Computed values

According to PBE, Ta2NbCN2 in Amm2 has an energy of mixing ΔE_mix (reference states: Ta3CN2 and Nb3CN2, both in space group Amm2) of -12.29 meV per atom.